## rhombohedral potassium niobium oxide
HSE06 results
theoretical widest DOS gap near the Fermi level E_F: 3.898 eV
theoretical HOMO-LUMO energy gap ΔE_HL: 3.898 eV

## Al₂In₃P₃Sb₂ (No. 8)
PBEsol+D3(BJ) results
remark: doubtful
harmonic average of the effective mass of holes over crystal directions: 0.122 mₑ

## (001)-oriented AgScTe₂ surface (No. 113), 4.6 Å thick film
mBEEF results
IP: 6.01 eV

## (101)-oriented Al₃FeMn₂ surface (No. 123), 5.4 Å thick film
r²SCAN results
remark: doubtful: it includes the strain energy of another functional's geometry
surface formation energy: 1.75 J/m2

## (112̄0)-oriented S₂TeZn₃ surface (No. 156), 5.9 Å thick film
HSE06 results
IP: 6.18 eV

## chalcopyrite CdSiAs2 (I-42d)
HISS results
theoretical VBM–CBM gap: 1.82 eV
experiment: band gap = 1.6 eV

## AgGe₂In₃Y₃ (No. 157), v_In⁰ center, 27-site supercell
r2SCAN+rVV10 results
electronic density of states near the Fermi level (within about 0.4 eV): 0.459 states/eV per atom

## LaRhGa3 (I4mm), neutral Ga-on-Rh antisite, 25-atom cell, from the pure elements
PBEsol results
formation energy: 0.27 eV

## Mg4ZrZn5 (P4/mmm)
LDA (VWN) results
remark: doubtful
electronic density of states near the Fermi level (within about 0.2 eV): 0.339 states/eV per atom

## Ge5Si7 (Pm), Sn substituting for Si (site 3 of 7), 1 in 14
r²SCAN results
a-axis length: 5.576 Å
b lattice parameter: 3.947 Å
lattice constant c: 11.83 Å
average distance from the impurity site to the 4 nearest atoms: 2.567 Å
ΔV/V (per-atom volumes): 2.495 %

## (100)-oriented Cu₈P surface (No. 139), 3.8 Å thick film
HSE06 results
electronic density of states near the Fermi level (within about 0.2 eV): 0.361 states/eV per atom

## HfP₂Sc (No. 141), Zr_Hf center, site fraction 1/8
PET-OMat-S (machine-learned potential) results
substitution energy: -0.20 eV

## (100)-oriented CoNiZr₄ surface (No. 97), 9.5 Å thick film
r²SCAN results
surface formation energy: 1.93 J/m2

## P (P-3m1), sheet, 2 layers
HSEsol results
CBM depth below vacuum: 4.29 eV

## AsIn₄NP₂ (No. 1), Fe_In center (site 3 of 4), site fraction 1/16
AM05 results
remark: doubtful: the moment doesn't fit the electron count, so bands are partly filled on this k-mesh
M_tot per cell: 4.769 μ_B
largest on-site spin moment: 3.575 μ_B

## CaWO₄ (calcium tungsten oxide) (No. 15), Nb_W center, site fraction 1/4
r²SCAN results
M_tot per cell: 1 μ_B
largest on-site spin moment: 0.174 μ_B

## GaAlCl₄ (gallium(I) tetrachloroaluminate) (No. 14), (001) facet, 14.1 Å thick film
vdW-DF3-opt2 results
remark: doubtful: it includes the strain energy of another functional's geometry
surface formation energy: 0.15 J/m2

## Nb3MoAl2C2 (P3m1)
N12 results
electronic density of states near the Fermi level (within about 0.4 eV): 0.399 states/eV per atom

## Mn₃Pt (No. 221), Ru_Mn center, x_Ru = 8.33%
PBEsol+DMFT results
largest local d moment surviving at long times in the paramagnet: 2.601 μ_B
maximum instantaneous local moment of a d shell: 3.072 μ_B

## CuLa₃Se₇Si (No. 173), Bi_Se center (site 2 of 3), site fraction 1/14
mBEEF results
remark: doubtful: it includes the strain energy of another functional's geometry
substitution energy: 3.38 eV

## (100)-oriented Mg₄NiO₅ surface (No. 12), 12.8 Å thick film
vdW-DF2 results
magnetic moment per atom: 0.21 Bohr magnetons per atom

## CuF₅PdRb (No. 74)
HISS results
largest on-site spin moment: 0.881 μ_B

## PTe₂Ti₂ (No. 166), free-standing 2D crystal, 3-layer-thick film
rev-vdW-DF2 results
electronic density of states near the Fermi level (within about 0.2 eV): 0.471 states/eV per atom

## CaGePt (No. 189)
PBEsol results
theoretical VBM–CBM gap: 0.00 eV